Q: What does harmonic transition-state theory on r2SCAN+rVV10//rev-vdW-DF2 give for the reaction MoH2Cp2* → MoHCp2* + H* on Mo(321) precovered with 6.6 CO per nm² (lateral cell area: 1.67 nm²) (remark: the same calculation in rev-vdW-DF2 missed its lab check on clean surfaces' barriers; may be too fast, as any rise to the separated fragments isn't counted)?
A: The base-10 logarithm of the reaction probability per incident gas molecule at 300 °C, if not blocked by the layer is 0.0.

Task: estimate the harmonic transition-state theory on RPBE//rev-vdW-DF2 result for the elementary step (CH3)2NNH2* ⟶ CH3N(CH2)NH2* + H* on a Ru(0001) surface precovered with 2,4-dimethylpentadienyl (C7H11) at 1.3 nm⁻² (1.59 nm² cell, dmpd: 2,4-dimethylpentadienyl) (remark: any barrier to entering the layer is left out; may be too fast, as any rise to the separated fragments isn't counted).
Answer: base-10 logarithm of the reaction probability per incident gas molecule at 300 °C, if not blocked by the layer -10.8

Q: What does harmonic transition-state theory on r2SCAN+rVV10//rev-vdW-DF2 give for the reaction CH3CH2I* → CH2CH2I* + H* on Ir(111) precovered with 2.9 CH2CHCH2 per nm² (1.03 nm² cell) (remark: the same calculation in rev-vdW-DF2 missed its lab check on clean surfaces' barriers; the layer rearranges into a higher form than its reference, and a lower one may exist; any barrier to entering the layer is left out; further bonds break past the saddle)?
A: The base-10 logarithm of the reaction probability per incident gas molecule at 300 °C, if not blocked by the layer is 0.0.

Q: What does harmonic transition-state theory on optB88-vdW//rev-vdW-DF2 give for the surface reaction Al(CH$_3$)$_2$Cl* → Al(CH$_3$)$_2$* + Cl* on aluminum-terminated RuAl(100) precovered with 2.5 acac/nm² (1.61 nm² cell, acac: acetylacetonate) (remark: the same calculation in rev-vdW-DF2 missed its lab check on clean surfaces' barriers; the saddle has no imaginary mode on a rigid slab; any barrier to entering the layer is left out; may be too fast, as any rise to the separated fragments isn't counted)?
A: The base-10 logarithm of the reaction probability per incident gas molecule at 300 °C, if not blocked by the layer is -0.2.

Q: What does harmonic transition-state theory on optB88-vdW//rev-vdW-DF2 give for the reaction CH3CH2I* → CH3CHI* + H* on Rh(111) precovered with 1.9 (Cp) per nm² (1.57 nm² cell) (remark: the same calculation in rev-vdW-DF2 missed its lab check on clean surfaces' barriers; any barrier to entering the layer is left out; only an estimate, as no saddle converged; may be too fast, as any rise to the separated fragments isn't counted; a reactant or product has no intact minimum; further bonds break past the saddle)?
A: The base-10 logarithm of the reaction probability per incident gas molecule at 300 °C, if not blocked by the layer is 0.0.